First-principles data

Calculations on tetragonal ordered Ge0.75Si0.25 (P-4m2, tetragonal) with GGA-PBEsol (remark: without LO-TO splitting) yield a top optical phonon of 395 cm⁻¹. With PET-OMAD-S (machine-learned potential), we obtain for fluorite-type PtAl2 (Fm-3m) (-1% biaxial strain in the (001) plane) (remark: without LO-TO splitting) a top optical phonon of 306 cm⁻¹. With PET-OMat-S (machine-learned potential), we obtain for Mn2NiGaAl4 (Pmmm) (remark: without LO-TO splitting) a top optical phonon of 384 cm⁻¹. With GGA-PBE, we obtain for hexagonal IrMg3 (P63/mmc, hexagonal) (remark: without LO-TO splitting) a top optical phonon of 366 cm⁻¹. Calculations on rhombohedral WSnLi2Se6 (R3, rhombohedral) with PET-OMat-S (machine-learned potential) (remark: without LO-TO splitting) yield a top optical phonon of 278 cm⁻¹. With EAM (force field), we obtain for tetragonal PdPt2Ti (P4mm, tetragonal) (remark: without LO-TO splitting) a top optical phonon of 242 cm⁻¹. With GGA-PBEsol, we obtain for a sheet of BiSbSe3 (+4% biaxial strain in its plane) (remark: without LO-TO splitting) a top optical phonon of 178 cm⁻¹. With r2SCAN+D3(BJ), we obtain for sulvanite-type TaCu3Se4 (remark: without LO-TO splitting) a top optical phonon of 281 cm⁻¹. With DFT-LDA, we obtain for tetragonal ZrHfAs3Se (P4mm, tetragonal) (remark: without LO-TO splitting) a top optical phonon of 242 cm⁻¹. Calculations on a 2D sheet of WTe2 with GGA-PBEsol (remark: without LO-TO splitting) yield a top optical phonon of 247 cm⁻¹. With EAM (force field), we obtain for monoclinic Ti2W3 (C2/m, monoclinic) (remark: without LO-TO splitting) a top optical phonon of 294 cm⁻¹. Calculations on tetragonal HfPbO3 (P4mm, tetragonal) with optB88-vdW (remark: without LO-TO splitting) yield a top optical phonon of 559 cm⁻¹. With GGA-PBEsol, we obtain for L12 Cu3Ag (Pm-3m) (+1% biaxial strain in the (001) plane) (remark: without LO-TO splitting) a top optical phonon of 233 cm⁻¹. With GGA-PBE, we obtain for trigonal ordered In0.5Ga0.5As (P3m1, trigonal) (under biaxial strain of +1.5% in the (11-20) plane) (remark: without LO-TO splitting) a top optical phonon of 224 cm⁻¹. With rev-vdW-DF2, we obtain for rhombohedral Ga2AsBr (R3m, rhombohedral) (under biaxial strain of +1% in the (0001) plane) (remark: without LO-TO splitting) a top optical phonon of 260 cm⁻¹. With PET-OMAD-S (machine-learned potential), we obtain for tetragonal ordered HgSe0.2Te0.8 (I4/mmm, tetragonal) (remark: without LO-TO splitting) a top optical phonon of 139 cm⁻¹.